Simulation summary

Formula	Symmetry	System	Functional	Remark	Theoretical direct gap Eg,dir [eV]
YIn2BiSeS3	Pm	-	HSE06	doubtful: the cells may differ in a second way, such as a distortion that only some of them made, so their differences needn't come from the stated change	1.435
GaAl3AsSb3	R3m	[1-100] axis strained by +3%, remaining dimensions unchanged	HSE06	-	0.634